Simulation summary

1. alpha-quartz SiO2 (space group P3221), Sb on Si's site, net spin 1 μB at charge 0 and 0 μB at charge -1, in a metastable form at charge 0: DD-r²SCAN (remark: such values missed their lab check) emission FWHM at 0 K for electron capture in charge state 0 0.64 eV, PL FWHM (0 K, hole capture, initial charge -1) 0.61 eV
2. CH3C(CH2)C(CH2)CH2 transfer from adsorbed Ru(CH3C(CH2)C(CH2)CH2)(CO)3 to the Al-terminated RuAl(100) surface to leave adsorbed Ru(CO)3: RPBE//rev-vdW-DF2 (remark: the top lies below the separated reactants or products) transition-state energy relative to the adsorbed reactant -0.02 eV
3. capture of a free electron by vapor-phase NbO(OH)3 with dissociation to NbO(OH)2⁻ + OH: B2GP-PLYP-D3(BJ)//ωB97X-D3(BJ) (remark: not checked against measurements) thermochemical onset at 0 K 4.19 eV
4. Ge (Fd-3m) doped with 1.56 at.% substitutional Ga (6.8×10²⁰ cm⁻³), periodic array of neutral dopants, at the undoped r2SCAN lattice, no spin-orbit coupling, conduction band edge taken at L: LAK on r²SCAN geometries (remark: the same calculation in HSE06 missed its lab check) shift of the absorption onset to higher energy on adding as many holes to the rigid bands of the undoped host 0.589 eV, optical effective mass of the undoped host at the same hole concentration in the rigid-band approximation 0.296 m_0, unscreened plasma energy of the undoped host in the rigid-band approximation at the same hole concentration 1.78 eV
5. diamond-cubic Ge (space group Fd-3m, no. 227), substitutional tin, with the pure elements as reservoirs: HSE06 hybrid DFT (remark: an unsure finite-size correction; not checked against measurements) defect formation energy E^f for a mid-gap Fermi level 0.32 eV, stable charge state q at midgap EF 0.00 e, E_f(q = 0, EF = E_VBM) 0.32 eV
6. amorphous Ga-Zn-O with Ga:Zn = 1:5, O atom (bonded to 1 Ga and 2 Zn at 1.81 to 1.96 Å), defect-free, quenched sample 2: r2SCAN meta-GGA (remark: such values missed their lab check; a learned potential made the glass) ¹⁷O NMR quadrupolar coupling parameter C_Q 4.92 MHz, quadrupole asymmetry parameter η 0.61
7. 4H-SiC (space group P6_3mc, no. 186), tin substituting for carbon, 4H polytype, hexagonal (h) C site, neutral, 1e20 defects/cm³: r²SCAN + T-matrix and Boltzmann transport (remark: this method missed its lab check) mean defect scattering rate of 2 THz phonons 2.0 ns⁻¹, mean defect scattering rate of 3 THz phonons 28 ns⁻¹, mean defect scattering rate of 4 THz phonons 730 ns⁻¹, mean defect scattering rate of 6 THz phonons 70 ns⁻¹, mean defect scattering rate of 8 THz phonons 120 ns⁻¹, mean defect scattering rate of 12 THz phonons 120 ns⁻¹
8. YPd2Si (space group Pnma), r2SCAN structure, axes c < b < a: HSE06 hybrid DFT vF (Fermi-surface average) 4.40 ×10⁵ m/s